Simulation summary

ordered NaI$_{0.5}$Cl$_{0.5}$ (P4/mmm)
functional: PBE
remark: doubtful: the cell and its end members may not have kept one structure
mixing enthalpy with respect to Fm$\bar{3}$m NaCl and Fm$\bar{3}$m NaI: 60.22 meV/atom